| Crystal | Space group | System | Functional | Result |
|---|---|---|---|---|
| AlNi₂Nd₂ | Immm, #71 | - | DFT-r2SCAN | density of states within about 0.2 eV of the Fermi level 1.026 states/eV per atom; spin polarisation near the Fermi level 32.27 %; largest spin moment on one atom 2.871 μB |
| Pt₂TaSi₃ | - | (010)-oriented slab, about 9 Å thick (on the ordered crystal's own axes), with V for the outermost Ta | DFT (LDA) | density of states within about 0.2 eV of the Fermi level 0.541 states/eV per atom |
| HfScMg | - | (100)-oriented slab, about 8 Å thick, with Ag for the outermost Mg | DFT-r2SCAN | density of states within about 0.2 eV of the Fermi level 1.268 states/eV per atom |
| GaMgAs | C2, #5 | - | rVV10 | density of states within about 0.2 eV of the Fermi level 0.039 states/eV per atom |